Computed values

crystal, space group, case, method, remark, ¹⁷O quadrupolar coupling constant C_Q [MHz]
monoclinic hafnium oxide, P21/c, "Mg-Sc pair (MgHf–ScHf), charge 0, spin 1/2, about C1 symmetry, nucleus: O with 1 O at 1.33 Å, 1 Sc at 2.28 Å, 1 Hf at 2.30 Å and 1 Mg at 2.44 Å, with the most spin", r2SCAN on HSE06 geometries, "the sign means little, as η is near 1", -14.5